Y$_2$RhGa [P2$_1$/m] was studied in r²SCAN+rVV10, where its total magnetic moment per atom equals 0.00 Bohr magnetons per atom.